Calculated properties

Calculations on rock-salt BaO with GGA-PBE yield a volume per atom of 22.1 A^3/atom.

With PET-MAD-S 1.6 (machine-learned potential), we obtain for A15 IrTi3 in Pm-3n (-2.4% uniaxial strain along [111]) a strain energy of 3.722 meV atom⁻¹ and a uniaxial stress σ (positive in tension) of -3.115 GPa.

Calculations on tungsten molybdenum nitride (WMoN2) in P3m1 (-0.75% biaxial strain in the (0001) plane) with PET-OMat-S (machine-learned potential) yield a volume per atom of 10.1 A^3/atom.

Calculations on 2H-CSi in P6_3mc (-2.25% uniaxial strain along [11-20]) with GGA-PBEsol yield an electron effective mass m* of 0.35 m₀. In the lab, unstrained CSi (α, wurtzite, P63mc) shows an electron mass of 0.6 m_e.

Calculations on Ca2Se3Si2Te3 in Cm (on the lattice of Ca2Ge2Se3Te3) with GGA-PBEsol yield a density of electronic states g(E) within roughly 0.2 eV on either side of the Fermi level of 0.237 states/eV per atom.

With GGA-PBEsol, we obtain for η′-Cu6Sn5 (+1% biaxial strain in the (001) plane) a density of electronic states g(E) within roughly 0.4 eV on either side of the Fermi level of 0.335 states/eV per atom, a strain energy of 1.631 meV atom⁻¹ and a mean in-plane stress (negative in compression) of 1.541 GPa.

Calculations on silver aluminum vanadium oxide (Ag4AlVO6) in F222 with SevenNet-l3i5 (machine-learned potential) yield a shear modulus (VRH average) of 30.43 GPa and a polycrystalline Young's modulus (Hill) of 82.29 GPa.

Calculations on cesium europium iodide (CsEuI3) in P6_3/mmc with PBE+U yield an enthalpy of formation of -1.85 eV atom⁻¹.